Calculations on a 2D slab of HfTa2Te6 [#12] (1 layer) with DFT (LDA) yield a work function of 4.85 eV. With PET-OMat-S (machine-learned potential), we obtain for substitutional Ag on the Ru site in Mg2RuGa [#194] (1 in 8) a substitution energy of -0.18 eV. With N12, we obtain for LaAuInGa2(100) surface [#44] (4.3 Å film) a surface energy of 0.94 J/m². Calculations on Ir4Zn5 [I4/mmm] with PET-OMat-S (machine-learned potential) yield a shear modulus (Hill average) of 72.40 GPa, a Young's modulus (Hill average) of 191.4 GPa, an elastic constant C11 of 313.6 GPa, an elastic constant C12 of 94.07 GPa, an elastic constant C13 of 131.3 GPa and an elastic constant C33 of 271.2 GPa. With DFT-r2SCAN, we obtain for MnRuIrGe [#216] an energy of formation of -0.36 eV per atom. Calculations on LaGe3 [#166] with WC yield a density of states within about 0.4 eV of the Fermi level of 0.467 states/eV per atom. Calculations on a neutral Ga monovacancy (site 2 of 3) in Ga3Al5P7As [#160] (48-atom cell, from the pure elements) with DFT-HSE06 (remark: doubtful: it includes the strain energy of another functional's geometry) yield a defect formation energy of 5.70 eV. Calculations on a thin (110)-oriented layer of YScIrZn (about 10 Å thick, with Lu for the outermost Sc) with BEEF-vdW yield a work function of 3.51 eV. With r2SCAN+SOC, we obtain for a neutral native Mo interstitial in Ta2VMoC2 [#156] (24-atom cell, from the pure elements) (remark: doubtful: it includes the strain energy of another functional's geometry) a defect formation energy of 5.91 eV. With optB88-vdW, we obtain for Ba2Au5Ga(100) surface [#107] (16.3 Å film) a work function of 4.13 eV. Calculations on GdIn [R-3m] with DFT-HSE06 yield a computed band gap of 0.00 eV. Calculations on substitutional Au on the Ni site (site 3 of 3) in NbNi7 [#187] (1 in 21) with DFT (LDA) (remark: doubtful: it includes the strain energy of another functional's geometry) yield a substitution energy of 0.52 eV. Calculations on substitutional Sb on the Si site (site 5 of 10) in Si5C [#8] (3.33% Sb) with GFN1-xTB (tight binding) yield a density of states within about 0.4 eV of the Fermi level of 0.214 states/eV per atom. Calculations on HfAgGe2 [#129] with TASK yield a computed band gap of 0.00 eV. Calculations on Ca3MgO4 [Cmmm] with MACE-MPA-0 (machine-learned potential) yield a shear modulus (Hill average) of 74.39 GPa, a Young's modulus (Hill average) of 182.4 GPa, a Poisson's ratio (Hill average) of 0.226, a longitudinal speed of sound in a polycrystal of 7.961 km/s, a transverse speed of sound in a polycrystal of 4.738 km/s and an elastic Debye temperature of 663.1 K. Calculations on a 2D slab of In2S2Se [#166] (1 layer) with DFT-PBEsol yield an ionization potential of 6.46 eV. With r2SCAN+SOC, we obtain for the (101) surface of Mg2Au2Ag [P4/mbm] (11.9 Å film) a computed band gap of 0.00 eV. Calculations on Y4CTe2(001) surface [#12] (14.6 Å film) with DFT (LDA) yield a work function of 3.18 eV. With DFT-PBEsol, we obtain for substitutional P on the Sb site in Ca4InSb [#123] (1 in 4) a density of states within about 0.4 eV of the Fermi level of 0.470 states/eV per atom. With WC, we obtain for MAX-phase Ti2GaN a density of states within about 0.4 eV of the Fermi level of 0.435 states/eV per atom. Calculations on the (11-20) surface plane of PdTe (palladium monotelluride) [#160] (16.6 Å film) with r2SCAN+rVV10 (remark: doubtful: it includes the strain energy of another functional's geometry) yield a surface energy of 0.66 J/m². With DFT-r2SCAN, we obtain for substitutional In on the Ge site in TiMoSiGe [#25] (1 in 8) a lattice constant a of 3.020 Å, a lattice constant b of 7.814 Å, a lattice constant c of 5.292 Å, a mean distance from the doped site to its 12 nearest neighbours of 2.895 Å and a change in volume per atom of 1.419 %. Calculations on BaCaZn2Sn2 [#164] with PET-MAD-S 1.6 (machine-learned potential) (remark: doubtful: it relaxed to a cell whose proportions differ from the given one's by over 8%; without LO-TO splitting) yield a top optical phonon of 183 cm⁻¹. With DFT-r2SCAN, we obtain for a neutral Nb monovacancy in Nb4AlB [#124] (24-atom cell) a density of states within about 0.4 eV of the Fermi level of 0.625 states/eV per atom.